DFT results

An O atom (bonded to 1 In and 3 Ga; 2.70 Å from the defect) at an O vacancy holding one H (charge -1; as H on metal; the missing O was bonded to 3 Ga; nearest metals Ga at 1.9 Å, Ga at 2.2 Å, Ga at 2.5 Å, Ga at 2.5 Å and Ga at 2.9 Å) in amorphous In-Ga oxide (In:Ga = 1:2) was studied in DFT (r2SCAN) (remark: such values missed their lab check; a learned potential made the glass; metals trap two of the electrons, and in HSE06 such forms are almost never as stable as charge +1; includes a lasting rearrangement of the glass), where its C_Q(¹⁷O) equals 3.70 MHz and its EFG tensor asymmetry equals 0.60.
Within DFT (r2SCAN), an O atom (bonded to 1 In, 1 Ga and 2 Zn; 3.85 Å from the defect) at interstitial H (charge +1; as a hydroxyl; nearest metals Ga at 2.4 Å, Zn at 2.5 Å, In at 2.9 Å, Zn at 3.0 Å and Ga at 3.3 Å) in amorphous InGaZnO4 (cooled at 3 K/ps) (remark: such values missed their lab check; a learned potential made the glass) is found to have a C_Q(¹⁷O) of -3.54 MHz and an EFG tensor asymmetry of 0.78.
Within DFT (r2SCAN), an O atom (bonded to 1 In and 2 Ga; 1.74 Å from the defect) at interstitial H (charge -1; as a hydroxyl; nearest metals In at 2.5 Å, Ga at 2.6 Å, Ga at 2.6 Å, In at 3.0 Å and Ga at 3.2 Å) in amorphous indium gallium oxide with an atomic In:Ga ratio of 1:5 (remark: such values missed their lab check; a learned potential made the glass; metals trap two of the electrons, and in HSE06 such forms are almost never as stable as charge +1) is found to have a C_Q(¹⁷O) of 3.85 MHz and an EFG tensor asymmetry of 0.34.
An O atom (bonded to 2 In and 2 Zn; 3.16 Å from the defect) at interstitial H (charge -1; as H on metal; nearest metals Zn at 1.6 Å, In at 1.9 Å, Ga at 2.5 Å, Ga at 3.0 Å and Ga at 3.4 Å) in non-crystalline In–Ga–Zn oxide with [In]:[Ga]:[Zn] = 1:1:2 was studied in DFT (r2SCAN) (remark: such values missed their lab check; a learned potential made the glass; usually not the lowest form at this charge; includes a lasting rearrangement of the glass), where its C_Q(¹⁷O) equals -2.73 MHz and its EFG tensor asymmetry equals 0.49.